DFT results

HfMn6GaSn5 in P-6m2, hexagonal / DFT (r2SCAN) / density: 8.32 g/cm³ / energy above competing phases: 24 meV/atom / cohesive energy: 3.57 eV/atom / states at Fermi level: 0.59 per eV per atom
Sc6SbSe4 in Cmcm, orthorhombic / DFT (r2SCAN) / density: 4.99 g/cm³ / energy above competing phases: 43 meV/atom / cohesive energy: 4.88 eV/atom / states at Fermi level: 0.70 per eV per atom
HfCo2Si2 in I4/mmm, tetragonal / DFT (r2SCAN) / density: 8.96 g/cm³ / energy above competing phases: -11 meV/atom / cohesive energy: 5.72 eV/atom / states at Fermi level: 0.40 per eV per atom
Li2BaSiTe4 in I-42m, tetragonal / DFT (r2SCAN) / density: 4.49 g/cm³ / energy above competing phases: -25 meV/atom / cohesive energy: 3.43 eV/atom
CuMg2InSe4 in Pmn21 / r2SCAN+rVV10 / density: 4.48 g/cm³ / cohesive energy: 3.62 eV/atom
LaCdGa in C2/m / DFT (r2SCAN) / density: 7.11 g/cm³ / energy above competing phases: 34 meV/atom / cohesive energy: 3.20 eV/atom / states at Fermi level: 0.50 per eV per atom
ScZr2N3 in C2/m / DFT (r2SCAN) / density: 6.31 g/cm³ / energy above competing phases: 5 meV/atom / cohesive energy: 7.01 eV/atom / states at Fermi level: 0.27 per eV per atom
Zr6Co16Ge7 in Fm-3m, cubic / DFT (r2SCAN) / density: 8.56 g/cm³ / energy above competing phases: 39 meV/atom / cohesive energy: 5.12 eV/atom / states at Fermi level: 0.40 per eV per atom
silver tetracyanoborate (AgBC4N4) in P-43m, cubic / r2SCAN+rVV10 / density: 1.98 g/cm³ / energy above competing phases: 622 meV/atom / cohesive energy: 5.62 eV/atom; vs measured: density 1.964 g/cm³ (cubic, X-ray density)
BaPd5 in P6/mmm, hexagonal / DFT (r2SCAN) / density: 9.57 g/cm³ / energy above competing phases: -16 meV/atom / cohesive energy: 4.11 eV/atom / states at Fermi level: 0.91 per eV per atom; vs measured: density 9.66 g/cm³ (CaCu5 type, X-ray density, X-ray powder diffraction)
LiCoSbO4 in Imma, orthorhombic / DFT (r2SCAN) / density: 5.24 g/cm³ / energy above competing phases: 36 meV/atom / cohesive energy: 4.52 eV/atom
bismuthinite (Bi2S3) in Pnma / r2SCAN+rVV10 / density: 6.81 g/cm³ / energy above competing phases: -83 meV/atom / cohesive energy: 3.32 eV/atom; vs measured: density 7 g/cm³, cohesive energy 1393.7 kJ/mol (298.15 K, enthalpy of atomisation at 298 K)
ordered AlSb0.125As0.875 in F-43m, cubic / hybrid DFT (HSE06) / density: 3.78 g/cm³ / energy above competing phases: 19 meV/atom
SrAg2Se2 in P-3m1 / r2SCAN+rVV10 / density: 6.28 g/cm³ / energy above competing phases: 12 meV/atom / cohesive energy: 3.74 eV/atom
Hf4C3 in R-3m, rhombohedral / DFT (r2SCAN) / density: 12.51 g/cm³ / energy above competing phases: 36 meV/atom / cohesive energy: 7.85 eV/atom / states at Fermi level: 0.37 per eV per atom
IrAl3 in P6_3/mmc, hexagonal / DFT (r2SCAN) / density: 7.43 g/cm³ / energy above competing phases: -16 meV/atom / cohesive energy: 5.22 eV/atom / states at Fermi level: 0.22 per eV per atom
SrSb4O11 in P6_322, hexagonal / DFT (r2SCAN) / density: 6.01 g/cm³ / energy above competing phases: 41 meV/atom / cohesive energy: 4.45 eV/atom
Mn2TiS4 in Cm, monoclinic / DFT (r2SCAN) / density: 3.71 g/cm³ / energy above competing phases: 45 meV/atom / cohesive energy: 4.52 eV/atom / states at Fermi level: 0.12 per eV per atom
CaMnC in P42/nnm / DFT (r2SCAN) / density: 3.39 g/cm³ / energy above competing phases: 203 meV/atom / cohesive energy: 4.26 eV/atom / states at Fermi level: 0.37 per eV per atom
CaCd2Se3 in Imm2, orthorhombic / r2SCAN+rVV10 / density: 4.56 g/cm³ / energy above competing phases: 136 meV/atom / cohesive energy: 3.29 eV/atom
Ca9Sn3O2 in P-3m1, trigonal / DFT (r2SCAN) / density: 3.56 g/cm³ / energy above competing phases: 20 meV/atom / cohesive energy: 3.88 eV/atom
Ba2CuCr2F14 in C2/c, monoclinic / r2SCAN+U / density: 4.38 g/cm³ / energy above competing phases: 41 meV/atom
HgBi2 in P-3m1, trigonal / r2SCAN+rVV10 / density: 10.64 g/cm³ / energy above competing phases: 59 meV/atom / cohesive energy: 1.86 eV/atom / states at Fermi level: 0.28 per eV per atom
Fe2TiO5 in C2/c / DFT (r2SCAN) / density: 4.80 g/cm³ / energy above competing phases: 35 meV/atom / cohesive energy: 5.79 eV/atom; vs measured: density 4.81 g/cm³ (monoclinic, V3O5 type, single crystal, directly measured density, not X-ray)